Q: What does r²SCAN+rVV10 give for Sn3MoS6Se2 in P3m1?
A: The density of states within about 0.4 eV of the Fermi energy is 0.208 states/eV per atom.

Q: What does DFT-HSE06 give for ordered Sr0.75Ca0.25RuP in I4mm?
A: The density of states within about 0.4 eV of the Fermi energy is 0.395 states/eV per atom.

Q: What does SevenNet-l3i5 (machine-learned potential) give for TlSe3Cl in R3m (remark: doubtful: it relaxed to a cell whose proportions differ from the given one's by over 8%)?
A: The volume is 32 Å3/atom.

Task: estimate the DFT-PBEsol result for AlAuTi in F-43m.
Answer: volume 18 Å3/atom

Task: estimate the MACE-MPA-0 (machine-learned potential) result for La3NSn in Imm2.
Answer: bulk modulus B0 40 GPa

Q: What does Stillinger-Weber (force field) give for ordered Cd0.25Hg0.5Zn0.25S in Cm (-1.5% strain along [100], no Poisson relaxation)?
A: The strain energy Es is 1.769 meV per atom and the uniaxial stress σ (positive in tension) is -1.615 GPa.

Q: What does SevenNet-0 (machine-learned potential) give for GeNiSc in P-62m (remark: without LO-TO splitting)?
A: The ω_max(Γ) is 233 cm⁻¹.

Task: estimate the PET-OMAD-S (machine-learned potential) result for BGa2P3 in I-4m2.
Answer: C44 74.52 GPa, Poisson's ratio (Voigt–Reuss–Hill average) 0.250, Vickers hardness predicted by an empirical model 9.235 GPa, isotropic aggregate VP 6.786 km/s, transverse wave speed cT in a polycrystalline solid 3.918 km/s and θD from the mean sound velocity 504.7 K

Task: estimate the DFT-HSE06 result for Hf2NZn in R-3m.
Answer: lowest optical phonon frequency at Γ (imaginary shown as negative) 117.1 cm⁻¹

Q: What does GW (G0W0@PBEsol) give for ordered Si0.5Ge0.5 in P3m1?
A: The calculated direct gap Eg,dir is 1.296 eV.

Task: estimate the DFT-r2SCAN result for ordered CdS0.4Te0.6 in Imm2.
Answer: volume 31 Å3/atom

Q: What does DFT-r2SCAN give for HgSiF6 (mercuric fluorosilicate) in R-3?
A: The volume is 12 Å3/atom.

Task: estimate the MACE-MPA-0 (machine-learned potential) result for Al3AsBP3 in Pmm2 ((001) plane strained biaxially by -0.75%).
Answer: volume 19 Å3/atom

Q: What does DFT-HSE06 give for BaAu2HfSe3S in P1 (on the lattice of BaAg2HfSe3S)?
A: The calculated direct gap Eg,dir is 1.638 eV.

Q: What does B1WC give for BeZnSe2 in P-4m2 (+1% uniaxial strain along [001])?
A: The calculated direct gap Eg,dir is 3.320 eV.

Q: What does DFT-r2SCAN give for AlC3Ga2Zr6 in C2/m?
A: The E_form is -0.8 eV per atom.